First-principles data

- Zn4Ta2O9 in P-3c1: r2SCAN meta-GGA κ_lat along the a axis at 300 K from the phonon Boltzmann equation in r2SCAN 2.91 W m⁻¹ K⁻¹, b-axis lattice thermal conductivity at 300 K from the Boltzmann transport equation with r2SCAN 2.91 W m⁻¹ K⁻¹, lattice thermal conductivity along [001] at 300 K obtained by solving the BTE with r2SCAN force constants 3.10 W m⁻¹ K⁻¹, phonon mean free path at which the normalized cumulative κL reaches 0.5 (BTE with r2SCAN, T = 300 K) 23.1 nm, average lattice thermal conductivity κL at 300 K without isotope scattering (Boltzmann transport equation, r2SCAN) 3.01 W m⁻¹ K⁻¹, 4-phonon to total scattering rate ratio for heat-carrying modes (phonon BTE, r2SCAN, 300 K) 14.1 %
- CuGaAl4Se8 in P-42m: r2SCAN meta-GGA κ_lat along the a axis at 300 K from the phonon Boltzmann equation in r2SCAN 7.03 W m⁻¹ K⁻¹, b-axis lattice thermal conductivity at 300 K from the Boltzmann transport equation with r2SCAN 7.03 W m⁻¹ K⁻¹, lattice thermal conductivity along [001] at 300 K obtained by solving the BTE with r2SCAN force constants 4.12 W m⁻¹ K⁻¹, phonon mean free path at which the normalized cumulative κL reaches 0.5 (BTE with r2SCAN, T = 300 K) 105.7 nm, average lattice thermal conductivity κL at 300 K without isotope scattering (Boltzmann transport equation, r2SCAN) 6.20 W m⁻¹ K⁻¹, 4-phonon to total scattering rate ratio for heat-carrying modes (phonon BTE, r2SCAN, 300 K) 9.9 %
- FeAlN2 in Pna2_1: r2SCAN meta-GGA (remark: without scattering by spins) κ_lat along the a axis at 300 K from the phonon Boltzmann equation in r2SCAN 99.32 W m⁻¹ K⁻¹, b-axis lattice thermal conductivity at 300 K from the Boltzmann transport equation with r2SCAN 93.55 W m⁻¹ K⁻¹, lattice thermal conductivity along [001] at 300 K obtained by solving the BTE with r2SCAN force constants 98.02 W m⁻¹ K⁻¹, average lattice thermal conductivity κL at 300 K without isotope scattering (Boltzmann transport equation, r2SCAN) 98.57 W m⁻¹ K⁻¹, maximum directional lattice thermal conductivity at 300 K from the Boltzmann transport equation with r2SCAN 99.32 W m⁻¹ K⁻¹
- tetragonal lead titanium oxide in P4mm: r2SCAN meta-GGA κ_lat along the a axis at 300 K from the phonon Boltzmann equation in r2SCAN 6.66 W m⁻¹ K⁻¹, b-axis lattice thermal conductivity at 300 K from the Boltzmann transport equation with r2SCAN 6.66 W m⁻¹ K⁻¹, lattice thermal conductivity along [001] at 300 K obtained by solving the BTE with r2SCAN force constants 3.69 W m⁻¹ K⁻¹, phonon mean free path at which the normalized cumulative κL reaches 0.5 (BTE with r2SCAN, T = 300 K) 24.0 nm, average lattice thermal conductivity κL at 300 K without isotope scattering (Boltzmann transport equation, r2SCAN) 5.69 W m⁻¹ K⁻¹, 4-phonon to total scattering rate ratio for heat-carrying modes (phonon BTE, r2SCAN, 300 K) 14.4 %; vs observed: thermal conductivity = 2 W/(m K) (single crystal)
- La2MoO6 in I4_1/acd: r2SCAN meta-GGA κ_lat along the a axis at 300 K from the phonon Boltzmann equation in r2SCAN 3.44 W m⁻¹ K⁻¹, b-axis lattice thermal conductivity at 300 K from the Boltzmann transport equation with r2SCAN 3.44 W m⁻¹ K⁻¹, lattice thermal conductivity along [001] at 300 K obtained by solving the BTE with r2SCAN force constants 2.41 W m⁻¹ K⁻¹, phonon mean free path at which the normalized cumulative κL reaches 0.5 (BTE with r2SCAN, T = 300 K) 10.9 nm, average lattice thermal conductivity κL at 300 K without isotope scattering (Boltzmann transport equation, r2SCAN) 3.12 W m⁻¹ K⁻¹, 4-phonon to total scattering rate ratio for heat-carrying modes (phonon BTE, r2SCAN, 300 K) 6.7 %
- SnGeTe2 in P2/m: r2SCAN+rVV10 (remark: without scattering by electrons) κ_lat along the a axis at 300 K from the phonon Boltzmann equation in r2SCAN 3.17 W m⁻¹ K⁻¹, b-axis lattice thermal conductivity at 300 K from the Boltzmann transport equation with r2SCAN 4.51 W m⁻¹ K⁻¹, lattice thermal conductivity along [001] at 300 K obtained by solving the BTE with r2SCAN force constants 0.92 W m⁻¹ K⁻¹, average lattice thermal conductivity κL at 300 K without isotope scattering (Boltzmann transport equation, r2SCAN) 2.84 W m⁻¹ K⁻¹, maximum directional lattice thermal conductivity at 300 K from the Boltzmann transport equation with r2SCAN 4.51 W m⁻¹ K⁻¹
- CuAu2TaTe4 in P3_1: r2SCAN meta-GGA κ_lat along the a axis at 300 K from the phonon Boltzmann equation in r2SCAN 1.56 W m⁻¹ K⁻¹, b-axis lattice thermal conductivity at 300 K from the Boltzmann transport equation with r2SCAN 1.56 W m⁻¹ K⁻¹, lattice thermal conductivity along [001] at 300 K obtained by solving the BTE with r2SCAN force constants 1.57 W m⁻¹ K⁻¹, phonon mean free path at which the normalized cumulative κL reaches 0.5 (BTE with r2SCAN, T = 300 K) 122.8 nm, average lattice thermal conductivity κL at 300 K without isotope scattering (Boltzmann transport equation, r2SCAN) 1.56 W m⁻¹ K⁻¹, 4-phonon to total scattering rate ratio for heat-carrying modes (phonon BTE, r2SCAN, 300 K) 11.7 %
- Gd5Ru2O12 in C2/m: r2SCAN meta-GGA (remark: without scattering by spins) κ_lat along the a axis at 300 K from the phonon Boltzmann equation in r2SCAN 8.92 W m⁻¹ K⁻¹, b-axis lattice thermal conductivity at 300 K from the Boltzmann transport equation with r2SCAN 11.51 W m⁻¹ K⁻¹, lattice thermal conductivity along [001] at 300 K obtained by solving the BTE with r2SCAN force constants 8.10 W m⁻¹ K⁻¹, average lattice thermal conductivity κL at 300 K without isotope scattering (Boltzmann transport equation, r2SCAN) 9.68 W m⁻¹ K⁻¹, maximum directional lattice thermal conductivity at 300 K from the Boltzmann transport equation with r2SCAN 11.51 W m⁻¹ K⁻¹
- CrVO2(OH)2 in P21/c: r2SCAN+rVV10 (remark: without scattering by spins) κ_lat along the a axis at 300 K from the phonon Boltzmann equation in r2SCAN 28.28 W m⁻¹ K⁻¹, b-axis lattice thermal conductivity at 300 K from the Boltzmann transport equation with r2SCAN 27.17 W m⁻¹ K⁻¹, lattice thermal conductivity along [001] at 300 K obtained by solving the BTE with r2SCAN force constants 27.84 W m⁻¹ K⁻¹, average lattice thermal conductivity κL at 300 K without isotope scattering (Boltzmann transport equation, r2SCAN) 27.71 W m⁻¹ K⁻¹, maximum directional lattice thermal conductivity at 300 K from the Boltzmann transport equation with r2SCAN 28.44 W m⁻¹ K⁻¹
- CaNd2Te4 in I-42d: r2SCAN+rVV10 κ_lat along the a axis at 300 K from the phonon Boltzmann equation in r2SCAN 0.82 W m⁻¹ K⁻¹, b-axis lattice thermal conductivity at 300 K from the Boltzmann transport equation with r2SCAN 0.82 W m⁻¹ K⁻¹, lattice thermal conductivity along [001] at 300 K obtained by solving the BTE with r2SCAN force constants 0.83 W m⁻¹ K⁻¹, phonon mean free path at which the normalized cumulative κL reaches 0.5 (BTE with r2SCAN, T = 300 K) 8.1 nm, average lattice thermal conductivity κL at 300 K without isotope scattering (Boltzmann transport equation, r2SCAN) 0.83 W m⁻¹ K⁻¹, relative weight of four-phonon processes in the scattering of heat-conducting phonons at 300 K from r2SCAN with van der Waals interactions 11 %
- ZnCo3S4 in P3m1: r2SCAN meta-GGA (remark: without scattering by spins) κ_lat along the a axis at 300 K from the phonon Boltzmann equation in r2SCAN 38.77 W m⁻¹ K⁻¹, b-axis lattice thermal conductivity at 300 K from the Boltzmann transport equation with r2SCAN 38.77 W m⁻¹ K⁻¹, lattice thermal conductivity along [001] at 300 K obtained by solving the BTE with r2SCAN force constants 33.20 W m⁻¹ K⁻¹, average lattice thermal conductivity κL at 300 K without isotope scattering (Boltzmann transport equation, r2SCAN) 38.39 W m⁻¹ K⁻¹, maximum directional lattice thermal conductivity at 300 K from the Boltzmann transport equation with r2SCAN 38.77 W m⁻¹ K⁻¹
- RaSiO3 in C2/c: r2SCAN meta-GGA κ_lat along the a axis at 300 K from the phonon Boltzmann equation in r2SCAN 2.16 W m⁻¹ K⁻¹, b-axis lattice thermal conductivity at 300 K from the Boltzmann transport equation with r2SCAN 2.20 W m⁻¹ K⁻¹, lattice thermal conductivity along [001] at 300 K obtained by solving the BTE with r2SCAN force constants 2.60 W m⁻¹ K⁻¹, phonon mean free path at which the normalized cumulative κL reaches 0.5 (BTE with r2SCAN, T = 300 K) 57.4 nm, average lattice thermal conductivity κL at 300 K without isotope scattering (Boltzmann transport equation, r2SCAN) 2.40 W m⁻¹ K⁻¹, 4-phonon to total scattering rate ratio for heat-carrying modes (phonon BTE, r2SCAN, 300 K) 6.7 %
- NaDyF4 in Pnma: r2SCAN meta-GGA κ_lat along the a axis at 300 K from the phonon Boltzmann equation in r2SCAN 1.89 W m⁻¹ K⁻¹, b-axis lattice thermal conductivity at 300 K from the Boltzmann transport equation with r2SCAN 3.02 W m⁻¹ K⁻¹, lattice thermal conductivity along [001] at 300 K obtained by solving the BTE with r2SCAN force constants 1.25 W m⁻¹ K⁻¹, phonon mean free path at which the normalized cumulative κL reaches 0.5 (BTE with r2SCAN, T = 300 K) 7.9 nm, average lattice thermal conductivity κL at 300 K without isotope scattering (Boltzmann transport equation, r2SCAN) 2.05 W m⁻¹ K⁻¹, 4-phonon to total scattering rate ratio for heat-carrying modes (phonon BTE, r2SCAN, 300 K) 15.0 %
- MgCdS2 in P-4m2: r2SCAN meta-GGA κ_lat along the a axis at 300 K from the phonon Boltzmann equation in r2SCAN 13.08 W m⁻¹ K⁻¹, b-axis lattice thermal conductivity at 300 K from the Boltzmann transport equation with r2SCAN 13.08 W m⁻¹ K⁻¹, lattice thermal conductivity along [001] at 300 K obtained by solving the BTE with r2SCAN force constants 9.74 W m⁻¹ K⁻¹, phonon mean free path at which the normalized cumulative κL reaches 0.5 (BTE with r2SCAN, T = 300 K) 93.7 nm, average lattice thermal conductivity κL at 300 K without isotope scattering (Boltzmann transport equation, r2SCAN) 12.32 W m⁻¹ K⁻¹, 4-phonon to total scattering rate ratio for heat-carrying modes (phonon BTE, r2SCAN, 300 K) 14.2 %
- AgZn2AlO4 in I-42m: r2SCAN meta-GGA κ_lat along the a axis at 300 K from the phonon Boltzmann equation in r2SCAN 4.49 W m⁻¹ K⁻¹, b-axis lattice thermal conductivity at 300 K from the Boltzmann transport equation with r2SCAN 4.49 W m⁻¹ K⁻¹, lattice thermal conductivity along [001] at 300 K obtained by solving the BTE with r2SCAN force constants 3.70 W m⁻¹ K⁻¹, phonon mean free path at which the normalized cumulative κL reaches 0.5 (BTE with r2SCAN, T = 300 K) 12.8 nm, average lattice thermal conductivity κL at 300 K without isotope scattering (Boltzmann transport equation, r2SCAN) 4.32 W m⁻¹ K⁻¹, 4-phonon to total scattering rate ratio for heat-carrying modes (phonon BTE, r2SCAN, 300 K) 22.6 %
- Sc3InS6 in R3: r2SCAN meta-GGA κ_lat along the a axis at 300 K from the phonon Boltzmann equation in r2SCAN 2.75 W m⁻¹ K⁻¹, b-axis lattice thermal conductivity at 300 K from the Boltzmann transport equation with r2SCAN 2.75 W m⁻¹ K⁻¹, lattice thermal conductivity along [001] at 300 K obtained by solving the BTE with r2SCAN force constants 3.14 W m⁻¹ K⁻¹, phonon mean free path at which the normalized cumulative κL reaches 0.5 (BTE with r2SCAN, T = 300 K) 47.9 nm, average lattice thermal conductivity κL at 300 K without isotope scattering (Boltzmann transport equation, r2SCAN) 2.88 W m⁻¹ K⁻¹, 4-phonon to total scattering rate ratio for heat-carrying modes (phonon BTE, r2SCAN, 300 K) 5.9 %